{"formula": "C8H20N6NiS2", "sg": "P-1", "xc": "r2SCAN+rVV10", "elastic stiffness constant C44 [GPa]": 2.7, "elastic stiffness constant C55 [GPa]": 15.5, "elastic stiffness constant C66 [GPa]": 7.5, "elastic stiffness constant C14 [GPa]": -1.7, "elastic stiffness constant C15 [GPa]": 2.7, "elastic stiffness constant C16 [GPa]": -0.8}
{"formula": "HgNa3F7", "sg": "Cm", "xc": "r2SCAN shifted to the HSE06 gap", "real part of the refractive index at 589 nm with the electric field 15° off the a axis": 1.83, "refractive index along the b axis at 589 nm": 1.87, "principal refractive index at 589 nm (axis inclined 19° to c)": 2.27}
{"formula": "Y8C4O3", "sg": "C2/m", "xc": "r2SCAN", "volume [Å³ per atom]": 16.6}
{"formula": "AlFeMg30O32", "sg": "P4/mmm", "xc": "r2SCAN+U", "saturation magnetization [T]": 0.059}
{"formula": "PdMnLi3O6", "sg": "C2", "xc": "r2SCAN", "magnetic moment at the Mn site [Bohr magnetons]": 2.36, "magnetic moment at the Pd site [Bohr magnetons]": -0.17}
{"formula": "In7Ir2La", "sg": "I4/mmm", "xc": "r2SCAN", "imaginary part of the interband dielectric function at 0.5 eV": 85, "imaginary part of the interband dielectric function at 0.75 eV": 34, "imaginary part of the interband dielectric function at 1 eV": 26, "imaginary part of the interband dielectric function at 1.25 eV": 23, "imaginary part of the interband dielectric function at 1.5 eV": 22, "imaginary part of the interband dielectric function at 2 eV": 16}
{"formula": "T2-phase Nb5GeB2", "xc": "r2SCAN", "imaginary part of the interband dielectric function at 0.5 eV": 43, "imaginary part of the interband dielectric function at 0.75 eV": 43, "imaginary part of the interband dielectric function at 1 eV": 41, "imaginary part of the interband dielectric function at 1.25 eV": 33, "imaginary part of the interband dielectric function at 1.5 eV": 28, "imaginary part of the interband dielectric function at 2 eV": 22}
{"formula": "FeV2O6", "sg": "C2/c", "xc": "r2SCAN+U", "EFG V_zz (Fe) [×10²¹ V/m²]": 18.8, "Fe quadrupolar asymmetry parameter η_Q": 0.30, "EFG V_zz (V) [×10²¹ V/m²]": -3.92, "V quadrupolar asymmetry parameter η_Q": 0.30, "abs(C_Q) for V [MHz]": 4.93, "highest pure quadrupole resonance frequency of vanadium [MHz]": 1.05}
{"formula": "Pb2CdS3", "sg": "Imm2", "xc": "r2SCAN shifted to the HSE06 gap + spin-orbit coupling", "computed onset energy in excess of the band gap E_g [eV]": 0.16, "threshold energy for direct absorption of 10 per micrometer [eV]": 1.96, "direct absorption coefficient at 589 nm [per μm]": 16, "maximum theoretical PV efficiency for a 0.5-micrometer-thick absorber (direct absorption only) [%]": 25.9}
{"formula": "U4YbN5", "sg": "R-3m", "xc": "r2SCAN", "shortest U–N bond length [Å]": 2.42, "shortest Yb–N bond length [Å]": 2.45}
{"formula": "Al6ZnNi5", "sg": "Cmmm", "xc": "r2SCAN", "imaginary part of the interband dielectric function at 3 eV": 11, "imaginary part of the interband dielectric function at 5 eV": 11}
{"formula": "K2LiS3C3N3", "sg": "Pna21", "xc": "r2SCAN", "average Bader volume of K [Å3]": 21.6, "average Bader volume of Li [Å3]": 3.5, "average Bader volume of C [Å3]": 11.5, "average Bader volume of N [Å3]": 21.7, "average Bader volume of S [Å3]": 32.6}